First-principles data

According to PET-OMAD-S (machine-learned potential), rhombohedral HgZnSSe [R3m] (ε_biax = -1.5% in the (0001) plane) has a lowest optical phonon at the zone centre (negative if imaginary) of 21.78 cm⁻¹.
At the r2SCAN level, Ti4Zn3 [P6/mmm] shows a volume of 15.4 Å³ per atom.
At the HSE06 level, tetragonal La3ZnIn2 [P4/mmm] ((001) plane strained biaxially by +2.25%, remaining dimensions unchanged) shows a density of states within about 0.2 eV of the Fermi level of 0.609 states/eV per atom, an energy relative to the unstrained cell of 9.964 meV/atom and a mean in-plane stress, positive in tension of 2.236 GPa.
At the HSE06 level, tetragonal ZrAgGa2 [P4/mmm] (ε_biax = +1.5% in the (001) plane) shows a calculated band gap of 0.00 eV.